{"compound": "F on O's site in amorphous In-Ga-Zn oxide (In:Ga:Zn = 1:3:6)", "system": "at an O site originally bonded to Ga at 1.93 Å, Zn at 1.96 Å, Zn at 1.99 Å, Zn at 2.05 Å", "method": "HSE06", "remark": "a learned potential made the glass; not checked against measurements; one site in one model; one of its charges may have a lower form; includes a lasting rearrangement of the glass", "transition level below conduction band (+1/-1) [eV]": -1.07}